{"formula": "Cd4SSe3", "sg": "Cm", "xc": "evGW0@r2SCAN", "computed smallest direct gap [eV]": 1.760}
{"formula": "Ta₅Pt intermetallic", "sg": "C2/m, no. 12", "xc": "GGA-PBEsol", "remark": "without LO-TO splitting", "highest zone-center phonon [cm-1]": 186}
{"formula": "MoAl2", "sg": "Cmmm", "xc": "MN15-L", "density of states within about 0.2 eV of the Fermi level [states/eV per atom]": 0.658}
{"formula": "calcium magnesium sulfide (Ca₂MgS₃)", "sg": "Cc, no. 9", "case": "on the lattice of Ca2MgSe3", "xc": "GGA-PBEsol", "lowest optical phonon at the zone centre (negative if imaginary) [cm⁻¹]": 68.08, "mean electronic relative permittivity": 3.790, "long-wavelength refractive index (mean over directions)": 1.947}
{"formula": "Ag2InAlS2Se2", "sg": "C2", "xc": "MACE-MPA-0+D3(BJ) (machine-learned potential)", "formation energy [eV/atom]": -0.6}
{"formula": "SrAgPd₂Ga intermetallic", "sg": "I-4m2, no. 119", "xc": "r²SCAN", "remark": "doubtful", "Drude plasma energy (along c) [eV]": 2.348, "resistivity times mean free path, ρλ (along c) [10⁻¹⁶ Ω m²]": 45.73}
{"formula": "Sn2GeSe2S", "sg": "Cm", "xc": "r²SCAN", "remark": "doubtful: it relaxed to a cell whose proportions differ from the given one's by over 8%", "volume [Å³/atom]": 26}
{"formula": "TaVCSi", "sg": "P-3m1, no. 164", "xc": "GGA-PBEsol", "elastic constant C33 [GPa]": 330.0, "elastic constant C44 [GPa]": 196.8, "Poisson's ratio (Hill average)": 0.286, "longitudinal speed of sound in a polycrystal [km/s]": 6.383, "transverse speed of sound in a polycrystal [km/s]": 3.494, "elastic Debye temperature [K]": 502.4}
{"formula": "ScPt₂Zn intermetallic", "sg": "P4/mmm, no. 123", "xc": "GGA-PBEsol", "lowest optical phonon at the zone centre (negative if imaginary) [cm⁻¹]": 101.3}
{"formula": "HfTi₂Cu₃ intermetallic", "sg": "P-3m1, no. 164", "xc": "PET-OMat-S (machine-learned potential)", "formation energy [eV/atom]": -0.1}
{"formula": "K2MgSiS4", "sg": "I-42m", "xc": "r²SCAN", "volume [Å³/atom]": 23}
{"formula": "magnesium zinc sulfide (MgZn₃S₄)", "sg": "Amm2, no. 38", "xc": "r²SCAN", "density [g/cm³]": 3.396, "mean distance to the nearest neighbour [Å]": 2.334, "lattice constant a [Å]": 3.885, "lattice constant b [Å]": 9.319, "lattice constant c [Å]": 9.419, "mean distance from the S site to its 4 nearest neighbours [Å]": 2.367}
{"formula": "In2Te5", "sg": "I4/m", "xc": "r²SCAN", "density [g/cm³]": 5.702, "mean distance to the nearest neighbour [Å]": 2.865, "lattice constant a [Å]": 8.250, "lattice constant c [Å]": 7.425, "mean distance from In to its 4 nearest neighbours [Å]": 2.835}
{"formula": "Sc₃NiCu₂ intermetallic", "sg": "Cmmm, no. 65", "case": "+3% biaxial strain in the (001) plane, other dimensions held", "xc": "r²SCAN", "density of states within about 0.2 eV of the Fermi level [states/eV per atom]": 0.675, "mean in-plane stress, positive in tension [GPa]": 6.012}
{"formula": "BaPtInSn₂ intermetallic", "sg": "Imm2, no. 44", "xc": "GGA-PBEsol", "volume [Å³/atom]": 26}
{"formula": "LaNi₂Sn intermetallic", "sg": "R-3m, no. 166", "xc": "HSE", "volume [Å³/atom]": 20}